Calculated properties

## yttrium zirconium nitride Y5Zr3N8 in R-3m, rhombohedral, carbon at an interstitial site (C_i)
DFT (r2SCAN) results
binding energy of an extra carbon atom to the host lattice: -3.44 eV
lattice volume expansion due to a single carbon interstitial: 13.7 Å3
total magnetic moment of the cell with one extra C atom relative to the pristine cell: 0.00 μ_B

## FeGa in R-3m, interstitial C
DFT (r2SCAN) results
binding energy of an extra carbon atom to the host lattice: -2.54 eV
lattice volume expansion due to a single carbon interstitial: 8.6 Å3
total magnetic moment of the cell with one extra C atom relative to the pristine cell: -0.02 μ_B